DFT results

compound; space group; case; method; calculated smallest direct gap [eV]
antifluorite dimagnesium carbide; -; biaxial ε_∥ = -0.75%, (001) plane; GGA-PBEsol; 1.577
WAlInO6; P-31c; -; HSE; 4.249